Compound; Space group; System; Method; Remark; Result
In2GeTe6; C2/c; (100) surface, 12.4 Å film; N12-SX; -; calculated bandgap energy 0.60 eV
PdNi; -; (11-20) film, about 8 Å thick, with Ru for the outermost Pd; GGA-PBEsol; -; net spin moment 0.60 Bohr magnetons per atom
Z phase (NbCrN); -; -; OFR2; -; DOS near E_F (about ±0.4 eV) 0.383 states/eV per atom
rhombohedral CrGa2AlO6; R3; Ni(Cr), 1 in 4; r²SCAN; -; energy of substitution 3.81 eV
tetragonal Sr2HfSnO6; I4/m; (100) slab, 8.5 Å film; PBE0@PBE; -; ionization energy 7.68 eV
tetragonal CaCu2GeSe4; I-42m; (100) slab, 15.2 Å film; HSE; -; "avg. NN distance r_NN 2.432 angstrom; z_max − z_min of the slab's atomic positions 15.10 angstrom; smallest interatomic separation 2.335 angstrom"
Hf2CuGa2; P4/mbm; (100) surface, 9.5 Å film; GGA-PBEsol; -; calculated bandgap energy 0.00 eV
triclinic Mg3ZnGa2P2N8; P1; -; PET-OMAD-S+D3(BJ) (machine-learned potential); -; V/N 10.7 Å^3/atom
tetragonal Sc12GaAl3; P4/mmm; neutral V(Sc) (site 4 of 5), 32-atom cell, from the pure elements; r2SCAN+SOC; -; defect formation energy 1.32 eV
rhombohedral FePt3Ni3; R3m; -; GGA-PBEsol; -; "DOS near E_F (about ±0.2 eV) 1.269 states/eV per atom; spin polarization near the Fermi level -56.38 %; largest single-site spin moment (m_max) 2.807 Bohr magnetons"
hexagonal LuPtP; P-6m2; (11-20) slab, 4.1 Å film; r2SCAN+SOC; -; work function φ 4.12 eV
permingeatite (Cu3SbSe4); -; Mo(Sb), 1 in 4; PET-MAD-S 1.6 (machine-learned potential); -; energy of substitution -0.43 eV
trigonal Pb3Se2Te; P-3m1; (11-20) slab, 8.8 Å film; HSE12s; -; calculated bandgap energy 1.59 eV
tetragonal WOI3; P42/mnm; neutral Cu(i), 40-atom cell, from the pure elements; r2SCAN+rVV10; doubtful: the cells may be in different spin or electronic states, so their differences needn't come from the stated change; defect formation energy -1.11 eV
rhombohedral Ba8Pd3P; R-3m; -; v2-sregTM; -; DOS near E_F (about ±0.4 eV) 0.833 states/eV per atom
tetragonal Cs2UO4; I4/mmm; (100) slab, 8.7 Å film; r²SCAN; -; calculated bandgap energy 1.62 eV